Simulation summary

| compound | case | method | remark | result |
|---|---|---|---|---|
| the gas-phase reaction Sb(OiPr)3 + H2O → Sb(OH)(OiPr)2 + iPrOH | - | ωB97M-V//PBE0-D3(BJ) | not checked against measurements | heat of reaction at 298 K (ΔH, negative if exothermic) 2.8 kJ mol⁻¹; ΔG_rxn at 298 K and 1 bar -9 kJ mol⁻¹; ΔG_rxn at 500 K and 1 bar -19 kJ mol⁻¹; ΔG_rxn at 700 K and 1 bar -29 kJ mol⁻¹ |
| gas-phase reaction Al(NEtMe)3 + H2S → Al(NEtMe)2(SH) + HNEtMe | - | ωB97M(2)//PBE0-D3(BJ) | not checked against measurements | heat of reaction at 298 K (ΔH, negative if exothermic) -32.4 kJ mol⁻¹ |
| reaction HfI4(g) + SiH4(g) → Hf(SiH3)I3(g) + HI(g) | - | PBE0-D3(BJ)//ωB97X-D3(BJ) | not checked against measurements | heat of reaction ΔH at 298 K 181.8 kJ mol⁻¹ |
| bimolecular gas-phase insertion step SiH2 + TiI4 → Ti(SiH2I)I3 | - | PBE0-D3(BJ)//ωB97X-D3(BJ) | the same calculation in ωB97M-V missed its lab check on transition metals' reaction enthalpies | heat of reaction ΔH at 298 K -178.4 kJ mol⁻¹ |
| gas-phase reaction CH3CH(CH3)NCCHNC(CH3)CH3 → CH3C(CH3)NCHCNH + CH3CHCH2 | - | ωB97M-V//PBE0-D3(BJ) | not checked against measurements | ΔH_rxn at 298 K 85.1 kJ mol⁻¹ |
| gas-phase reaction Al(CH3CH(CH3)O)(N(CH3)2)2 → Al(N(CH3)2)2 + CH3CH(CH3)O | - | PBE0-D3(BJ) | not checked against measurements | ΔH_rxn at 298 K 457.6 kJ mol⁻¹; molar reaction entropy at 298 K, 1 bar 187 J/(mol K) |
| gas-phase reaction Hf(MeCp)2(CH3)2 + SiH3NHSiH3 → Hf(N(SiH3)2)(MeCp)2(CH3) + CH4 | second reactant: a molecular model of an imide bridge; surface modeled: silicon nitride | PW6B95-D3(BJ)//ωB97X-D3(BJ) | not checked against measurements | heat of reaction ΔH at 298 K -142.7 kJ mol⁻¹ |
| gas-phase reaction TiEt4 + H2S → TiEt3(SH) + C2H6 | - | CCSD(T)//PBE0-D3(BJ) | not checked against measurements | heat of reaction at 298 K (ΔH, negative if exothermic) -143.3 kJ mol⁻¹ |
| gas-phase reaction Y(OEt)3 → Y(OH)(OEt)2 + C2H4 | - | ωB97M-V//PBE0-D3(BJ) | not checked against measurements | heat of reaction at 298 K (ΔH, negative if exothermic) 56.3 kJ mol⁻¹; ΔG_rxn at 298 K and 1 bar 9 kJ mol⁻¹; ΔG_rxn at 500 K and 1 bar -25 kJ mol⁻¹; ΔG_rxn at 700 K and 1 bar -60 kJ mol⁻¹ |
| gas-phase protolysis CuCl + HN(CH3)2 → Cu(N(CH3)2) + HCl | - | ωB97M-V//ωB97X-D3(BJ) | this method missed its lab check on transition metals' reaction enthalpies | heat of reaction ΔH at 298 K 152.0 kJ mol⁻¹; Gibbs free energy of reaction at 100 °C and 1 bar 153.9 kJ mol⁻¹; Gibbs free energy of reaction at 200 °C and 1 bar 154.1 kJ mol⁻¹; Gibbs free energy of reaction at 300 °C and 1 bar 154.2 kJ mol⁻¹; Gibbs free energy of reaction at 400 °C and 1 bar 154.2 kJ mol⁻¹ |
| the gas-phase ligand exchange RhCp(CO)2 + AlH3 → RhH(CO)2 + AlH2Cp | - | PW6B95-D3(BJ)//ωB97X-D3(BJ) | not checked against measurements | heat of reaction ΔH at 298 K 82.1 kJ mol⁻¹ |
| the gas-phase reaction Hdmap → CH3CHCHN(CH3)CH3 + H2O | Hdmap: 1-dimethylamino-2-propanol | CCSD(T)//PBE0-D3(BJ) | not checked against measurements | ΔH_rxn at 298 K 39.8 kJ mol⁻¹ |
| gas-phase reaction BCl2(NHMe) → BHCl2 + HN=CH2 | - | PBE0-D3(BJ) | not checked against measurements | heat of reaction at 298 K (ΔH, negative if exothermic) 257.0 kJ mol⁻¹; ΔS of reaction at T = 298 K and p = 1 bar 161 J/(mol K) |
| gas-phase reaction CH3CHCHCCH → CH2CCHCCH + H2 | - | ωB97M(2)//PBE0-D3(BJ) | not checked against measurements | ΔH_rxn at 298 K 187.9 kJ mol⁻¹ |
| abstraction reaction SiF4 + CH3 → SiF3 + CH3F in the gas phase | - | ωB97M-V//ωB97X-D3(BJ) | - | heat of reaction ΔH at 298 K 220.1 kJ mol⁻¹; Gibbs free energy of reaction at 100 °C and 1 bar 210.4 kJ mol⁻¹; Gibbs free energy of reaction at 200 °C and 1 bar 208.3 kJ mol⁻¹; Gibbs free energy of reaction at 300 °C and 1 bar 206.5 kJ mol⁻¹; Gibbs free energy of reaction at 400 °C and 1 bar 204.9 kJ mol⁻¹ |
| gas-phase reaction ZrCpCl3 → ZrCpCl2 + Cl | - | ωB97M(2)//PBE0-D3(BJ) | not checked against measurements | ΔH_rxn at 298 K 459.0 kJ mol⁻¹ |